VRuIrGa in F-43m, (110) surface, 4.2 Å film / PBEsol+DMFT / largest local d moment surviving at long times in the paramagnet: 0.192 μ_B / largest instantaneous d-shell magnetic moment: 1.792 μ_B / effective mass enhancement: 1.178
Hg$_2$STe$_2$Zn in P3m1, no. 156, point defect $\mathrm{Cu_{Hg}}$ (next to 4 Te), 1/8 substitution / DFT-PBEsol (remark: doubtful: the moment doesn't fit the electron count, so bands are partly filled on this k-mesh) / calculated HOMO-LUMO gap: 0.000 eV
GeSn$_2$Zr$_6$ in P$\bar{6}$2m, no. 189 / DFT-PBEsol / calculated energy band gap: 0.00 eV
Y5SiTe5 in C2/m / MACE-MPA-0 (machine-learned potential) / K$_0$: 47 GPa